Simulation summary

Q: What does r²SCAN give for an H atom (neighbours Zn at 1.61 Å (which has 3 O), Zn at 1.71 Å (4 O); nearest O at 2.34 and 2.73 Å) at interstitial H (charge -1; as H on metal; nearest metals Zn at 1.6 Å, Zn at 1.7 Å, Zn at 2.9 Å, Zn at 3.1 Å and In at 3.3 Å) in a-InGaZnO$_4$ (low density, 5.53 g/cc) (remark: such values missed their lab check, which had only other elements; a learned potential made the glass; usually not the lowest form at this charge)?
A: The C_Q(²H) is 0.064 MHz and the η$_Q$ is 0.55.